Computed values

crystal	symmetry	case	theory	remark	average relaxation-induced bond strain with respect to the ideal as-cut geometry [%]	largest center-to-center distance between atoms across the nanowire [Å]
Al3Ir	P6_3/mmc	unsupported nanowire of diameter 0.85 nm with its axis along [2-1-10], made, 16 atoms per unit cell, composition Al12Ir4	r2SCAN meta-GGA	partly reconstructed from the ideal cut	-2.5	7.5
diplatinum silicide	I4/mmm	unsupported nanowire of diameter 0.45 nm with its axis along [100], made, 4 atoms per unit cell, composition Pt2Si2	r2SCAN meta-GGA	-	-4.6	3.3
titanium disilicide	Cmcm	unsupported nanowire of diameter 0.78 nm with its axis along [001], made, 12 atoms per unit cell, composition Ti4Si8	r2SCAN meta-GGA	magnetic here, unlike the bulk, perhaps spuriously	-1.1	7.2
cobalt monosilicide	P2_13	unsupported nanowire of diameter 1.35 nm with its axis along [110], made, 84 atoms per unit cell, composition Co42Si42	r2SCAN meta-GGA	magnetic here, unlike the bulk, perhaps spuriously	-0.4	12.9